First-principles data

a-InGaZnO$_4$ (low density, 5.24 g/cc), O atom (bonded to 1 Ga and 2 Zn; 2.98 Å from the defect) at an O vacancy holding one H (charge -1; as H on metal; the missing O was bonded to 2 In and 2 Zn; nearest metals In at 1.5 Å, In at 2.1 Å, Zn at 2.5 Å, Zn at 2.6 Å and Ga at 3.9 Å)
functional: HSE06 on r2SCAN geometries
remark: such values missed their lab check; a learned potential made the glass; metals trap two of the electrons, and in HSE06 such forms are almost never as stable as charge +1
quadrupole coupling C_Q of ¹⁷O: 3.19 MHz

alpha-quartz SiO$_2$, Va$_\text{O}$-As$_\text{Si}$ pair, charge 0, spin 1/2, about C1 symmetry, nucleus: As with 3 O at 1.77 to 1.78 Å, part of the defect, 2.93 Å from the atom with the most spin
functional: PBEsol on HSE06 geometries
remark: the isotropic part lacks core polarization; in a test radical the isotropic part was over 25% off the all-electron value
isotropic ⁷⁵As hyperfine coupling a: 1688 MHz
axial ⁷⁵As hyperfine coupling b (A∥ = a + 2b): 33.4 MHz